Crystal & Case & Method & Charge on Sc in the first product from Hirshfeld population analysis [e] & Length of the new H-H bond in the second product [Å] & Mayer bond order (MBO) of the H–H bond formed in the second product \\
\hline
gas-phase abstraction Sc(Me-amd)Cp2 + H → Sc(CH3NC(CH3)NCH2)Cp2 + H2 & Me-amd: N,N'-dimethylacetamidinate & ωB97X-D3(BJ) & 0.42 & 0.76 & 1.00 \\